DFT results

With r2SCAN+rVV10, we obtain for BuNH2 adsorbed on α-cristobalite SiO2(101) with 4.9 single silanols per nm² (molecularly adsorbed at 0.61 per nm²) (remark: this method missed its lab check) an adsorption energy (negative if bound) of -1.05 eV. Calculations on phenol adsorbed on Si(100)-(2×1), with one OH and one H on each dimer, and every OH on the same side of the row (molecularly adsorbed at 0.85 per nm²) with rev-vdW-DF2//r2SCAN+rVV10 (remark: not checked against measurements) yield an adsorption energy (negative if bound) of -0.80 eV. Calculations on CH3F adsorbed on bare W(110) (coverage 0.88 per nm², intact) with r2SCAN+rVV10 (remark: this method missed its lab check) yield an adsorption energy (negative if bound) of -0.47 eV. With HSE06-D3//r2SCAN+rVV10, we obtain for adsorbed ZrCl4 on the Si0.5Ge0.5(100)-2×1 surface with singly Cl-terminated dimers (one Cl per dimer atom) (molecularly adsorbed at 0.82 per nm²) (remark: not checked against measurements; one random arrangement of the alloy) an adsorption energy (negative if bound) of -0.47 eV. With r2SCAN+rVV10, we obtain for CH2F2 adsorbed on the clean RuAl(110) surface (molecularly adsorbed at 1.00 per nm²) (remark: this method missed its lab check) an adsorption energy (negative if bound) of -0.34 eV. Calculations on NbBr5 adsorbed on Si-terminated NbSi2(10-12) with RPBE//rev-vdW-DF2 (remark: the same calculation in rev-vdW-DF2 missed its lab check; some starts fell apart, so it may be short-lived) yield an adsorption energy (negative if bound) of -1.08 eV and a formation energy (against Nb(s), HBr(g) and H2(g)) of -4.51 eV. Calculations on TiCl4 adsorbed on GaN(10-10) with one NH2 on each top Ga and one H on each top N (molecularly adsorbed at 1.01 per nm²) with rev-vdW-DF2//r2SCAN+rVV10 (remark: not checked against measurements) yield an adsorption energy (negative if bound) of -1.55 eV. With RPBE-D3//r2SCAN+rVV10, we obtain for MgCp2 adsorbed on bare amorphous InGaZnO4 (molecularly adsorbed at 0.86 per nm²) (remark: not checked against measurements; partly dissociated, with a bond stretched by over 18%; one small patch, and a learned potential made the glass; at best metastable, as a reacted form is lower in r2SCAN+rVV10) an adsorption energy (negative if bound) of -2.43 eV.